binary-encounter-Bethe (BEB) theory on Hartree-Fock orbitals with an ωB97M-V threshold predicts that gaseous SnF3Cl (name: chlorotrifluorotin) has a peak value of the total electron ionisation cross-section Q_ion of 8.13 Å².
binary-encounter-Bethe (BEB) theory on Hartree-Fock orbitals with an ωB97M-V threshold predicts that gaseous TaCl2Br (name: bromodichlorotantalum) (remark: not checked against measurements; Hartree-Fock's electronic state may differ from DFT's; a ground state's spin is unsure) has a peak value of the total electron ionisation cross-section Q_ion of 14.2 Å² and an electron energy at the ionization cross section maximum of 68 eV.
binary-encounter-Bethe (BEB) theory on Hartree-Fock orbitals with an ωB97M-V threshold gives gaseous GeH2 (name: germylene) a peak value of the total electron ionisation cross-section Q_ion of 5.04 Å².
binary-encounter-Bethe (BEB) theory on Hartree-Fock orbitals with an ωB97M-V threshold predicts that gaseous Ir(OMe)3 (name: trimethoxoiridium) (remark: not checked against measurements; Hartree-Fock's electronic state may differ from DFT's) has a peak value of the total electron ionisation cross-section Q_ion of 18.1 Å² and an electron energy at the ionization cross section maximum of 85 eV.